DFT results

- Ge vacancy near the pseudomorphic Si0.75Ge0.25/Si(001) interface, 3.4 Å into the Si0.75Ge0.25 from interface 1, at a site bonded to 2 Ge + 2 Si: HSE06 (remark: one site in one model; shallow levels aren't counted; includes a wider rearrangement of the stack) charge state with minimum formation energy at the Si0.75Ge0.25 VBM 0.00 e, stable charge state at the CBM of Si0.75Ge0.25 -2 e
- Si dangling bond (backed by two Ge and one Si) with B in place of the Si near the interface of HfO2/SiO2 on Si0.75Ge0.25(001) strained to Si, 0.6 Å into the Si0.75Ge0.25 from interface 4, the lower (001) face of Si0.75Ge0.25 against SiO2: r2SCAN (remark: one site in one model; shallow levels aren't counted) charge state with minimum formation energy at the Si0.75Ge0.25 VBM 0.00 e, stable charge state at the CBM of Si0.75Ge0.25 -1 e
- interstitial H at the interface between SiO2 and Si0.75Ge0.25(110) strained to the Si lattice, 0.6 Å into the Si0.75Ge0.25 from interface 2, bonded to 2 Si at charge +1, bonded to 1 Si at charge -1: TASK (remark: one site in one model; shallow levels aren't counted) charge state with minimum formation energy at the Si0.75Ge0.25 VBM 1 e, stable charge state at the CBM of Si0.75Ge0.25 -1 e